DFT results

orthorhombic RhIr₂NbO₈ in Imm2 / DFT-PBEsol / volume 10.9 Å³ per atom
trigonal ZrMo₃N₄ in P3̄m1, external pressure of 6 GPa / rev-vdW-DF2 / computed band gap 0.00 eV
trigonal LaYO₃ (lanthanum yttrium oxide) in P3̄m1, (101̄0)-plane biaxial strain: +1%, cell clamped out of plane / DFT-r2SCAN (remark: without LO-TO splitting) / highest zone-center phonon frequency 543 cm⁻¹
LiAlGe in F-43m / DFT-PBEsol / density of states within about 0.2 eV of the Fermi level 0.032 states/eV per atom / shear modulus (Hill average) 51.03 GPa / Young's modulus (Hill average) 119.3 GPa / elastic constant C11 119.9 GPa / elastic constant C12 30.27 GPa / elastic constant C44 55.65 GPa
orthorhombic CuTaS₃ in Pnma, -2.25% [001] uniaxial strain, lateral dimensions fixed / optB88-vdW / mean electron effective mass 0.84 electron masses
Sb4S2TeSeI4 in Pm, +2.4% shear strain between [010] and [100] / HSE06@PBE / computed smallest direct gap 1.655 eV
tetragonal Pb₂TiSnO₆ in P4/mmm / TASK (remark: doubtful) / mean electron effective mass 0.83 electron masses
tetragonal BaTiO₃ (barium titanate) in I4/m, (001)-plane biaxial strain: +2%, cell clamped out of plane / DFT-PBE / energy relative to the unstrained cell 4.352 meV/atom / mean in-plane stress, positive in tension 2.423 GPa
hexagonal K₅LiSe₃ in P6̄2m / DFT-PBEsol (remark: without LO-TO splitting) / highest zone-center phonon frequency 397 cm⁻¹
stannite-type copper cadmium tin selenide, ε_biax = -2.4% in the (001) plane / DFT-r2SCAN / lowest optical phonon at the zone centre (negative if imaginary) 46.77 cm⁻¹
tetragonal ordered Hf₀.₅Zr₀.₅O₂ in P4̄m2, (001)-plane biaxial strain: +4.5%, cell clamped out of plane / HSE06@PBE / computed smallest direct gap 5.605 eV
AgAlTe2 in I-42d, +2.25% biaxial strain in the (001) plane, other dimensions held / DFT-PBE / mean electron effective mass 0.10 electron masses
VNbO4 in Cmmm, +2% biaxial strain in the (010) plane / DFT-PBEsol / longest distance from O to its first shell of neighbours 2.026 Å / strain normal to the (010) plane -0.918 %
rhombohedral ordered Ga₀.₇₅Al₀.₂₅Sb in R3m / RPBE / volume 31.4 Å³ per atom
trigonal Mo₃ReS₅Se₃ in P3m1 / DFT-PBE / net magnetic moment 0.03 μB per atom
orthorhombic ZnB₄Ge in Pmmm / DFT-r2SCAN / density of states within about 0.2 eV of the Fermi level 0.197 states/eV per atom